r²SCAN predicts that an O atom (bonded to 2 In and 1 Ga; 3.30 Å from the defect) at an O vacancy holding two H (charge 0; as two H on metals; the missing O was bonded to 3 Ga; nearest metals Ga at 1.9 Å, Ga at 2.0 Å, Ga at 2.1 Å, Ga at 3.7 Å and Ga at 3.9 Å) in amorphous oxide of In and Ga in the atomic ratio 1:5 (remark: such values missed their lab check; a learned potential made the glass) has a ¹⁷O quadrupole coupling C_Q (eQV_zz/h) of 5.57 MHz and an asymmetry parameter η of the electric field gradient tensor of 0.39.
r²SCAN predicts that an O atom (bonded to 2 In and 2 Zn; 3.30 Å from the defect) at an O vacancy (charge 0; the missing O was bonded to 1 In and 2 Zn; nearest metals Zn at 1.6 Å, Zn at 1.6 Å, In at 1.9 Å, Zn at 3.3 Å and Zn at 3.4 Å) in amorphous oxide of In and Zn in the atomic ratio 1:2 (remark: such values missed their lab check; a learned potential made the glass) has a ¹⁷O quadrupole coupling C_Q (eQV_zz/h) of -2.56 MHz and an asymmetry parameter η of the electric field gradient tensor of 0.71.
r²SCAN gives an O atom (bonded to 3 In and 1 Zn at 2.11 to 2.47 Å) in amorphous oxide of In and Zn in the atomic ratio 2:1 (defect-free, quenched sample 8) (remark: such values missed their lab check; a learned potential made the glass) a ¹⁷O quadrupole coupling C_Q (eQV_zz/h) of 2.57 MHz and an asymmetry parameter η of the electric field gradient tensor of 0.31.
HSE06 on r²SCAN geometries gives an O atom (bonded to 2 Ga and 2 Zn; to 1 Ga and 3 Zn without the defect; 1.65 Å from the defect) at an O vacancy with one H 3.9 Å away (charge -1; as H on metal; the missing O was bonded to 1 Ga and 3 Zn; the metals nearest to the vacant site are Ga at 1.6 Å, Zn at 1.6 Å, Ga at 2.0 Å, Ga at 3.2 Å and Ga at 3.3 Å) in amorphous In-Ga-Zn oxide (In:Ga:Zn = 1:3:2) (remark: such values missed their lab check; a learned potential made the glass; it may ionize in a larger cell; metals trap two of the electrons, and in HSE06 such forms are almost never as stable as charge +1; the sign means little, as η is near 1) a ¹⁷O quadrupole coupling C_Q (eQV_zz/h) of 2.83 MHz.
r²SCAN predicts that an O atom (bonded to 4 In; 3.93 Å from the defect) at interstitial H (charge -1; as a hydroxyl; nearest metals Ga at 2.6 Å, In at 2.7 Å, In at 2.7 Å, In at 2.8 Å and Ga at 3.0 Å) in amorphous oxide of In and Ga in the atomic ratio 2:1 (remark: such values missed their lab check; a learned potential made the glass; it may ionize in a larger cell; metals trap two of the electrons, and in HSE06 such forms are almost never as stable as charge +1) has a ¹⁷O quadrupole coupling C_Q (eQV_zz/h) of 1.64 MHz and an asymmetry parameter η of the electric field gradient tensor of 0.64.
LAK on r²SCAN geometries predicts that an O atom (bonded to 4 Zn; 2.14 Å from the defect) at interstitial H (charge -1; as H on metal; nearest metals Zn at 1.5 Å, Zn at 1.8 Å, Zn at 2.1 Å, Zn at 2.7 Å and Zn at 3.1 Å) in amorphous oxide of In and Zn in the atomic ratio 1:3 (remark: such values missed their lab check; a learned potential made the glass; usually not the lowest form at this charge) has a ¹⁷O quadrupole coupling C_Q (eQV_zz/h) of -1.92 MHz.
HSE06 on r²SCAN geometries gives an O atom (bonded to 2 In and 1 Ga; 3.41 Å from the defect) at an O vacancy holding two H (charge 0; as two H on metals; the missing O was bonded to 3 In and 1 Ga; nearest metals In at 1.9 Å, In at 2.1 Å, Ga at 2.4 Å, In at 2.5 Å and In at 3.9 Å) in amorphous oxide of In and Ga in the atomic ratio 1:1 (remark: such values missed their lab check; a learned potential made the glass) a ¹⁷O quadrupole coupling C_Q (eQV_zz/h) of 3.46 MHz.
r²SCAN predicts that an O atom (bonded to 2 In and 2 Zn at 1.97 to 2.27 Å) in amorphous oxide of In and Zn in the atomic ratio 5:1 (defect-free, quenched sample 3) (remark: such values missed their lab check; a learned potential made the glass) has a ¹⁷O quadrupole coupling C_Q (eQV_zz/h) of -2.58 MHz and an asymmetry parameter η of the electric field gradient tensor of 0.19.
LAK on r²SCAN geometries predicts that an O atom (of a hydroxyl; neighbours Zn at 2.01 Å (which has 4 O), In at 2.12 Å (4 O), Zn at 2.18 Å (5 O); H at 1.013 Å; 1.01 Å from the defect) at interstitial H (charge -1; as a hydroxyl; nearest metals In at 2.3 Å, Zn at 2.3 Å, Zn at 2.6 Å, In at 2.7 Å and In at 2.8 Å) in amorphous In-Ga-Zn oxide (In:Ga:Zn = 3:1:1) (remark: such values missed their lab check; a learned potential made the glass; it may ionize in a larger cell; metals trap two of the electrons, and in HSE06 such forms are almost never as stable as charge +1; the sign means little, as η is near 1) has a ¹⁷O quadrupole coupling C_Q (eQV_zz/h) of -3.49 MHz and an asymmetry parameter η of the electric field gradient tensor of 0.78.
r²SCAN gives an O atom (bonded to 1 Ga and 3 Zn; 3.35 Å from the defect) at an O vacancy (charge 0; the missing O was bonded to 1 Ga and 3 Zn; nearest metals Zn at 1.6 Å, Zn at 1.7 Å, Ga at 1.8 Å, Zn at 2.3 Å and Zn at 3.5 Å) in amorphous oxide of Ga and Zn in the atomic ratio 1:2 (remark: such values missed their lab check; a learned potential made the glass) a ¹⁷O quadrupole coupling C_Q (eQV_zz/h) of 2.45 MHz and an asymmetry parameter η of the electric field gradient tensor of 0.81.
r²SCAN predicts that an O atom (bonded to 1 In and 3 Zn; to 2 In and 2 Zn without the defect; 3.72 Å from the defect) at an O vacancy (charge 0; the missing O was bonded to 3 In and 1 Zn; nearest metals In at 2.2 Å, In at 2.3 Å, Zn at 2.4 Å, Zn at 3.2 Å and Zn at 3.2 Å) in a-InGaZnO (In:Ga:Zn = 2:1:3) (remark: such values missed their lab check; a learned potential made the glass; it may ionize in a larger cell; includes a lasting rearrangement of the glass) has a ¹⁷O quadrupole coupling C_Q (eQV_zz/h) of -2.00 MHz and an asymmetry parameter η of the electric field gradient tensor of 0.49.
r²SCAN gives an O atom (bonded to 1 In, 2 Ga and 1 Zn; 3.22 Å from the defect) at interstitial H (charge -1; as a hydroxyl; nearest metals Ga at 2.4 Å, Ga at 2.4 Å, In at 2.8 Å, Ga at 2.9 Å and Ga at 3.0 Å) in a-InGaZnO (In:Ga:Zn = 1:2:1) (remark: such values missed their lab check; a learned potential made the glass; it may ionize in a larger cell; metals trap two of the electrons, and in HSE06 such forms are almost never as stable as charge +1; includes a lasting rearrangement of the glass) a ¹⁷O quadrupole coupling C_Q (eQV_zz/h) of 2.15 MHz and an asymmetry parameter η of the electric field gradient tensor of 0.76.
r²SCAN predicts that an O atom (bonded to 1 Ga and 2 Zn; 3.68 Å from the defect) at an O vacancy with one H 2.9 Å away (charge -1; as H on metal; the missing O was bonded to 4 Zn; the metals nearest to the vacant site are Zn at 1.1 Å, Zn at 1.6 Å, Zn at 2.2 Å, Zn at 3.2 Å and Zn at 3.3 Å) in a-InGaZnO (In:Ga:Zn = 1:1:4) (remark: such values missed their lab check; a learned potential made the glass; metals trap two of the electrons, and in HSE06 such forms are almost never as stable as charge +1; includes a lasting rearrangement of the glass) has a ¹⁷O quadrupole coupling C_Q (eQV_zz/h) of 5.13 MHz and an asymmetry parameter η of the electric field gradient tensor of 0.44.
HSE06 on r²SCAN geometries gives an O atom (bonded to 2 Ga and 1 Zn; 2.57 Å from the defect) at an O vacancy holding one H (charge +1; as H on metal; the missing O was bonded to 1 In and 2 Ga; nearest metals Ga at 1.6 Å, In at 2.5 Å, Ga at 2.8 Å, Ga at 2.8 Å and In at 3.2 Å) in amorphous In-Ga-Zn oxide (In:Ga:Zn = 2:3:1) (remark: such values missed their lab check; a learned potential made the glass; includes a lasting rearrangement of the glass) a ¹⁷O quadrupole coupling C_Q (eQV_zz/h) of 6.19 MHz.
HSE06 on r²SCAN geometries gives an O atom (bonded to 3 In and 1 Zn; 2.78 Å from the defect) at an O vacancy with one H 3.4 Å away (charge -1; as H on metal; the missing O was bonded to 3 In and 1 Ga; the metals nearest to the vacant site are Ga at 1.5 Å, Zn at 1.9 Å, Ga at 2.2 Å, Zn at 3.2 Å and Ga at 3.3 Å) in amorphous InGaZnO4 (remark: such values missed their lab check; a learned potential made the glass; metals trap two of the electrons, and in HSE06 such forms are almost never as stable as charge +1) a ¹⁷O quadrupole coupling C_Q (eQV_zz/h) of 1.65 MHz.
LAK on r²SCAN geometries gives an O atom (bonded to 2 In and 2 Zn; 3.82 Å from the defect) at an O vacancy (charge +2; the missing O was bonded to 2 In, 1 Ga and 1 Zn; nearest metals Ga at 1.6 Å, Zn at 1.9 Å, In at 2.5 Å, In at 2.7 Å and In at 3.3 Å) in amorphous In-Ga-Zn oxide (In:Ga:Zn = 2:1:2) (remark: such values missed their lab check; a learned potential made the glass; includes a lasting rearrangement of the glass) a ¹⁷O quadrupole coupling C_Q (eQV_zz/h) of -3.26 MHz.
HSE06 on r²SCAN geometries gives an O atom (bonded to 4 In at 2.07 to 2.28 Å) in a-InGaZnO (In:Ga:Zn = 10:1:1) (defect-free, quenched sample 7) (remark: such values missed their lab check; a learned potential made the glass) a ¹⁷O quadrupole coupling C_Q (eQV_zz/h) of -2.44 MHz.
r²SCAN gives an O atom (bonded to 2 Ga and 1 Zn; 1.71 Å from the defect) at interstitial H (charge -1; as a hydroxyl; nearest metals Zn at 2.4 Å, Ga at 2.5 Å, Ga at 2.6 Å, Zn at 2.7 Å and Ga at 3.0 Å) in amorphous oxide of Ga and Zn in the atomic ratio 1:1 (remark: such values missed their lab check; a learned potential made the glass; metals trap two of the electrons; includes a lasting rearrangement of the glass) a ¹⁷O quadrupole coupling C_Q (eQV_zz/h) of 3.85 MHz and an asymmetry parameter η of the electric field gradient tensor of 0.50.
HSE06 on r²SCAN geometries predicts that an O atom (bonded to 1 In and 3 Zn; 3.45 Å from the defect) at an O vacancy (charge +2; the missing O was bonded to 1 In and 2 Zn; nearest metals Zn at 2.0 Å, Zn at 2.1 Å, In at 2.2 Å, Zn at 3.4 Å and Zn at 3.6 Å) in amorphous oxide of In and Zn in the atomic ratio 1:1 (remark: such values missed their lab check; a learned potential made the glass) has a ¹⁷O quadrupole coupling C_Q (eQV_zz/h) of 2.94 MHz.
HSE06 on r²SCAN geometries predicts that an O atom (bonded to 3 In; 3.99 Å from the defect) at an O vacancy holding one H (charge +1; as H on metal; the missing O was bonded to 4 In; nearest metals In at 2.0 Å, In at 2.1 Å, In at 2.2 Å, In at 2.9 Å and In at 3.5 Å) in amorphous In2O3 (remark: such values missed their lab check; a learned potential made the glass) has a ¹⁷O quadrupole coupling C_Q (eQV_zz/h) of 5.14 MHz.
LAK on r²SCAN geometries gives an O atom (bonded to 1 Ga and 2 Zn; 2.96 Å from the defect) at interstitial H (charge -1; as a hydroxyl; nearest metals Zn at 2.2 Å, Zn at 2.4 Å, Zn at 2.5 Å, In at 3.0 Å and In at 3.1 Å) in a-InGaZnO (In:Ga:Zn = 3:2:1) (remark: such values missed their lab check; a learned potential made the glass; the structure isn't a minimum in HSE06; it may ionize in a larger cell; metals trap two of the electrons, and in HSE06 such forms are almost never as stable as charge +1) a ¹⁷O quadrupole coupling C_Q (eQV_zz/h) of 4.05 MHz.
LAK on r²SCAN geometries predicts that an O atom (bonded to 2 In and 1 Zn; to 3 In and 1 Zn without the defect; 2.87 Å from the defect) at an O vacancy (charge +2; the missing O was bonded to 1 In and 3 Zn; nearest metals Zn at 2.0 Å, Zn at 2.0 Å, In at 2.4 Å, Zn at 2.5 Å and Zn at 2.9 Å) in a-InGaZnO (In:Ga:Zn = 1:3:6) (remark: such values missed their lab check; a learned potential made the glass) has a ¹⁷O quadrupole coupling C_Q (eQV_zz/h) of 4.58 MHz.
LAK on r²SCAN geometries predicts that an O atom (bonded to 3 In and 1 Zn; 3.07 Å from the defect) at an O vacancy with one H 4.1 Å away (charge -1; as H on metal; the missing O was bonded to 3 In and 1 Ga; the metals nearest to the vacant site are In at 1.6 Å, In at 1.7 Å, In at 2.5 Å, In at 3.3 Å and In at 3.4 Å) in a-InGaZnO (In:Ga:Zn = 4:1:1) (remark: such values missed their lab check; a learned potential made the glass; it may ionize in a larger cell; metals trap two of the electrons, and in HSE06 such forms are almost never as stable as charge +1) has a ¹⁷O quadrupole coupling C_Q (eQV_zz/h) of 3.29 MHz.
HSE06 on r²SCAN geometries gives an O atom (bonded to 3 Ga at 1.81 to 2.23 Å) in amorphous Ga-Zn oxide (Ga:Zn = 5:1) (defect-free, quenched sample 6) (remark: such values missed their lab check; a learned potential made the glass) a ¹⁷O quadrupole coupling C_Q (eQV_zz/h) of 5.48 MHz.
LAK on r²SCAN geometries gives an O atom (bonded to 1 In, 1 Ga and 1 Zn; 2.69 Å from the defect) at interstitial H (charge +1; as a hydroxyl; nearest metals Zn at 2.5 Å, Zn at 2.5 Å, In at 2.7 Å, In at 2.7 Å and In at 2.7 Å) in a-InGaZnO (In:Ga:Zn = 1:1:2) (remark: such values missed their lab check; a learned potential made the glass; includes a lasting rearrangement of the glass) a ¹⁷O quadrupole coupling C_Q (eQV_zz/h) of 4.06 MHz.
LAK on r²SCAN geometries predicts that an O atom (bonded to 1 In, 2 Ga and 1 Zn; 2.39 Å from the defect) at an O vacancy holding two H (charge +2; as one H on metal and a hydroxyl; the missing O was bonded to 1 In, 1 Ga and 1 Zn; nearest metals Ga at 2.1 Å, Zn at 2.2 Å, In at 2.7 Å, Ga at 2.8 Å and Zn at 3.1 Å) in a-InGaZnO (In:Ga:Zn = 1:4:1) (remark: such values missed their lab check; a learned potential made the glass) has a ¹⁷O quadrupole coupling C_Q (eQV_zz/h) of 1.49 MHz.
HSE06 on r²SCAN geometries predicts that an O atom (bonded to 2 In and 2 Zn; 3.65 Å from the defect) at interstitial H (charge +1; as a hydroxyl; nearest metals Zn at 2.3 Å, Zn at 2.4 Å, Zn at 2.6 Å, In at 2.8 Å and Zn at 3.0 Å) in a-InGaZnO (In:Ga:Zn = 5:1:3) (remark: such values missed their lab check; a learned potential made the glass) has a ¹⁷O quadrupole coupling C_Q (eQV_zz/h) of 4.59 MHz.
HSE06 on r²SCAN geometries predicts that an O atom (bonded to 3 In; 2.62 Å from the defect) at an O vacancy holding one H (charge +1; as H on metal; the missing O was bonded to 4 In; nearest metals In at 2.2 Å, In at 2.3 Å, In at 2.3 Å, In at 2.4 Å and In at 3.6 Å) in amorphous oxide of In and Ga in the atomic ratio 3:1 (remark: such values missed their lab check; a learned potential made the glass) has a ¹⁷O quadrupole coupling C_Q (eQV_zz/h) of 5.47 MHz.
r²SCAN predicts that an O atom (bonded to 3 Ga; 3.19 Å from the defect) at interstitial H (charge +1; as a hydroxyl; nearest metals Ga at 2.2 Å, Ga at 2.4 Å, Ga at 2.5 Å, In at 2.9 Å and Ga at 3.3 Å) in amorphous oxide of In and Ga in the atomic ratio 1:2 (remark: such values missed their lab check; a learned potential made the glass) has a ¹⁷O quadrupole coupling C_Q (eQV_zz/h) of 4.12 MHz and an asymmetry parameter η of the electric field gradient tensor of 0.40.
HSE06 on r²SCAN geometries predicts that an O atom (bonded to 3 Ga; 2.97 Å from the defect) at an O vacancy (charge +2; the missing O was bonded to 3 Ga; nearest metals Ga at 2.0 Å, Ga at 2.2 Å, Ga at 2.6 Å, Ga at 3.1 Å and Ga at 3.4 Å) in a-Ga2O3 (remark: such values missed their lab check; a learned potential made the glass) has a ¹⁷O quadrupole coupling C_Q (eQV_zz/h) of 4.65 MHz.